DFT results

We ran r2SCAN on Li4PdCdGe2 (R3m, #160) and found that its magnetic moment per atom is 0.00 μB/atom.

We ran r2SCAN on Li3MoO3F3 (R3) and found that its magnetic moment per atom is 0.00 μB/atom.

We ran r2SCAN on Cs2NaMoF6 (Fm-3m, #225) and found that its magnetic moment per atom is 0.00 μB/atom.

We ran PBE on Rb2HfF6 (Fm-3m, #225) and found that its magnetic moment per atom is 0.00 μB/atom.

We ran r2SCAN on Na6MnN3 (P6_3/mcm, #193) and found that its magnetic moment per atom is 0.00 μB/atom.

When ZrCoSn (P-62m) is calculated with PBE, the magnetic moment per atom is 0.00 μB/atom.

We ran r2SCAN on Rh5B4 (P6_3/mmc, #194) and found that its magnetic moment per atom is 0.00 μB/atom.

When CsMnF5 (Immm) is calculated with r2SCAN+U, the magnetic moment per atom is 0.00 μB/atom.

When LiBF4 (P3_1, #144) is calculated with r2SCAN, the magnetic moment per atom is 0.00 μB/atom.

We ran PBE on Ti3Pd4Sb4 (P-43m, #215) and found that its magnetic moment per atom is 0.00 μB/atom.

When LaTa7N2 (P4/mmm) is calculated with r2SCAN, the magnetic moment per atom is 0.00 μB/atom.

When Pt2HfTe2 (R-3m) is calculated with optB88-vdW, the magnetic moment per atom is 0.00 μB/atom.

When LiSr2GaGe2 (Fmmm, #69) is calculated with r2SCAN, the magnetic moment per atom is 0.00 μB/atom.

We ran r2SCAN on GeF2 (Cmc2_1, #36) and found that its magnetic moment per atom is 0.00 μB/atom.

We ran r2SCAN on BaIr2Ge2 (I4/mmm, #139) and found that its magnetic moment per atom is 0.00 μB/atom.

We ran r2SCAN+rVV10 on ClF3 (C2/m) and found that its magnetic moment per atom is 0.00 μB/atom.

When RhTe6Br3 (R-3, #148) is calculated with PBE, the magnetic moment per atom is 0.00 μB/atom.

When Mg(PO2F2)2·2H2O (P-1) is calculated with r2SCAN+rVV10, the magnetic moment per atom is 0.00 μB/atom.

We ran PBE on thiospinel CuNi2S4 and found that its magnetic moment per atom is 0.00 μB/atom.

We ran r2SCAN+rVV10 on RbP2N3S (C2/m, #12) and found that its magnetic moment per atom is 0.00 μB/atom.

We ran r2SCAN+U on Zn2VO4 (Imma, #74) and found that its magnetic moment per atom is 0.00 μB/atom.

We ran r2SCAN on Eu2Ir2HgSn3 (Cm) and found that its magnetic moment per atom is 1.74 μB/atom.

When LuOs (Pm-3m) is calculated with r2SCAN, the magnetic moment per atom is 0.00 μB/atom.

When Cs2Pt3Se4 (Fmmm) is calculated with r2SCAN, the magnetic moment per atom is 0.00 μB/atom.

When HgF2 (P6_3mc, #186) is calculated with PBE, the magnetic moment per atom is 0.00 μB/atom.

When Ta2Ru6B (Fm-3m, #225) is calculated with r2SCAN, the magnetic moment per atom is 0.00 μB/atom.

When CrZrF6 (I4/mmm, #139) is calculated with r2SCAN+rVV10, the magnetic moment per atom is 0.00 μB/atom.

When HgAu2SiSe4 (I222, #23) is calculated with r2SCAN+rVV10, the magnetic moment per atom is 0.00 μB/atom.

When BiMnSe2Br (R3m, #160) is calculated with r2SCAN+rVV10, the magnetic moment per atom is 0.00 μB/atom.

We ran r2SCAN on CsSnPO4 (P-3) and found that its magnetic moment per atom is 0.00 μB/atom.

We ran r2SCAN on La2NiAu (Amm2, #38) and found that its magnetic moment per atom is 0.00 μB/atom.

When RbLuW2O8 (P-3m1, #164) is calculated with r2SCANh, the magnetic moment per atom is 0.00 μB/atom.